{"compound": "CaMg₂Ir", "space_group": "#63", "system": "In dopant on a Mg site, 1 in every 16 substituted", "method": "rMS-RPBEl", "DOS near E_F (about ±0.4 eV) [states/eV per atom]": 0.444}
{"compound": "PtCuTe₄", "space_group": "#10", "system": "Ag dopant on a Cu site, 1 in every 8 substituted", "method": "DFT-LDA", "DOS near E_F (about ±0.4 eV) [states/eV per atom]": 0.498}
{"compound": "Y₃Zn₄Ga₄", "space_group": "#12", "method": "GGA-PBEsol", "DOS near E_F (about ±0.4 eV) [states/eV per atom]": 0.276}
{"compound": "rhodium metal", "space_group": "#225", "system": "substitutional vanadium, 12.5% V doping", "method": "DFT-LDA", "DOS near E_F (about ±0.4 eV) [states/eV per atom]": 1.028}
{"compound": "ordered LuSe₀.₇₅S₀.₂₅", "space_group": "#221", "method": "r²SCAN", "DOS near E_F (about ±0.4 eV) [states/eV per atom]": 0.454}
{"compound": "B2 cobalt monosilicide", "method": "r2SCAN+SOC", "DOS near E_F (about ±0.4 eV) [states/eV per atom]": 0.509, "maximum local spin moment [μB]": 0.934, "maximum on-site orbital magnetic moment (absolute value) [μB]": 0.017}
{"compound": "MnHfAs₂", "space_group": "#164", "method": "GGA-PBEsol", "DOS near E_F (about ±0.4 eV) [states/eV per atom]": 0.502, "electron spin polarization in an energy window around E_F [%]": -11.15, "G_Hill [GPa]": 58.11, "VRH Young's modulus [GPa]": 142.7, "elastic stiffness constant C11 [GPa]": 158.1, "elastic stiffness constant C12 [GPa]": 64.17}
{"compound": "ScRh₂Ni", "space_group": "#123", "method": "rMS-RPBEl", "DOS near E_F (about ±0.4 eV) [states/eV per atom]": 0.979}
{"compound": "Co₂AuS₄", "space_group": "#141", "system": "Mn dopant on a Co site, 1 in every 8 substituted", "method": "r²SCAN", "DOS near E_F (about ±0.4 eV) [states/eV per atom]": 0.354, "electron spin polarization in an energy window around E_F [%]": 3.62, "total spin magnetic moment of the cell [μB]": 2.62, "maximum local spin moment [μB]": 2.975}
{"compound": "ZrTiSe4", "space_group": "P2/m", "method": "r2SCAN+D3(BJ)", "DOS near E_F (about ±0.4 eV) [states/eV per atom]": 0.186}
{"compound": "Ag₅CuAl₄", "space_group": "#6", "system": "Zn dopant on an Ag site (site 4 of 5), 1 in every 20 substituted", "method": "optPBE-vdW", "DOS near E_F (about ±0.4 eV) [states/eV per atom]": 0.258}
{"compound": "Nb₃AsSe₃", "space_group": "#176", "system": "Sb dopant on an As site, 1 in every 4 substituted", "method": "GFN1-xTB (tight binding)", "DOS near E_F (about ±0.4 eV) [states/eV per atom]": 1.326}